formula  symmetry  case  functional  remark  result
O$_6$PbSrVZr  F$\bar{4}$3m  -  PET-OMat-S (machine-learned potential)  -  volume 13.3 Å³ per atom
CsSr2BiO5  Immm  on the lattice of RbSr2BiO5  r2SCAN  doubtful  harmonic average of the effective mass of holes over crystal directions 2.652 m_e
WNi3  P63/mmc  +3.6% biaxial strain in the (11-20) plane  MEAM (force field)  -  volume 12.3 Å³ per atom
As$_4$GeIn$_2$Zn  I$\bar{4}$2m  -  r2SCAN  doubtful: differences from other cells or methods may come from unequal k-meshes, smearings or other settings  Voigt–Reuss–Hill shear modulus 34.76 GPa; polycrystalline Young's modulus (Hill) 88.21 GPa; elastic stiffness constant C$_{11}$ 94.20 GPa; elastic stiffness constant C$_{12}$ 46.47 GPa; elastic stiffness constant C$_{13}$ 48.66 GPa; elastic stiffness constant C$_{33}$ 96.12 GPa
MgNi$_4$Zn$_3$  P4/mmm  -  PBEsol  -  heat of formation -0.24 eV per atom
La2PbI2  R-3m  +1% biaxial strain in the (001) plane  vdW-DF3-opt1  -  theoretical direct band gap 0.463 eV
Mg$_4$PdPt$_2$Zn  R$\bar{3}$m  -  HSE06  -  electronic DOS in a window of about ±0.2 eV centered on the Fermi energy 0.275 states/eV per atom
ilmenite-type zinc metatitanate  -  +3% biaxial strain in the (0001) plane  BLYP  doubtful  electron band mass 3.40 m_e
Co$_2$Pt$_7$  P$\bar{3}$1m  -  r2SCAN  -  K$_0$ 245 GPa
CoFe$_3$Pt$_4$  I4/mmm  -  rev-vdW-DF2  not the ground state; doubtful: it includes the strain energy of another functional's geometry  heat of formation -0.07 eV per atom
NaSbSe$_2$  R$\bar{3}$m  -  HSE06  doubtful: it includes the strain energy of another functional's geometry  heat of formation -0.67 eV per atom
AgAlCd$_2$Se$_4$  Cm  -1.5% uniaxial strain along [100]  PET-OMat-S (machine-learned potential)  -  elastic strain energy 0.843 meV/atom; stress along the uniaxial loading direction (positive for tension) -0.630 GPa
Au5Zn4Al  P4/mmm  -  PBEsol  -  electronic DOS in a window of about ±0.2 eV centered on the Fermi energy 0.231 states/eV per atom
C$_{38}$H$_{22}$  P2$_1$/c  at 1 GPa  PET-MAD-S 1.6+D3(BJ) (machine-learned potential)  without LO-TO splitting  highest Γ-point phonon frequency 3204 1/cm
Ge$_3$Ni$_4$Si  Pm  -  MACE-MPA-0 (machine-learned potential)  -  volume 13.3 Å³ per atom
Cd$_3$MgSe$_4$  C2/m  -  PET-MAD-S 1.6 (machine-learned potential)  -  heat of formation -0.85 eV per atom
MgSn$_4$Te$_5$  I4/m  -  MACE-MPA-0 (machine-learned potential)  -  heat of formation -0.40 eV per atom
orthorhombic palladium monosilicide  -  +2.25% uniaxial strain along [010], other dimensions held  r2SCAN  -  electronic DOS in a window of about ±0.2 eV centered on the Fermi energy 0.228 states/eV per atom; elastic strain energy 4.688 meV/atom; stress along the uniaxial loading direction (positive for tension) 4.431 GPa
CdPb$_4$Se$_5$  I4/mmm  -  PBEsol  -  Voigt–Reuss–Hill shear modulus 26.99 GPa; polycrystalline Young's modulus (Hill) 69.14 GPa; elastic stiffness constant C$_{11}$ 87.33 GPa; elastic stiffness constant C$_{12}$ 52.36 GPa; elastic stiffness constant C$_{13}$ 16.06 GPa
AsMg$_2$P$_3$Sn$_2$  C2  -  SCAN0  -  theoretical direct band gap 2.824 eV
As$_4$BeSn$_2$Zn  I$\bar{4}$  -  r2SCAN  -  heat of formation -0.26 eV per atom
CsMnO$_6$Ru  P$\bar{3}$1m  -  HSE06  -  largest atomic spin magnetic moment 2.682 Bohr magnetons
Al$_{11}$InO$_{17}$  P6$_3$/mmc  +1% biaxial strain in the (10-10) plane  DD-PBE0  -  theoretical direct band gap 6.074 eV
In$_7$Pd$_3$  Im$\bar{3}$m  -  r2SCAN  -  volume 21.5 Å³ per atom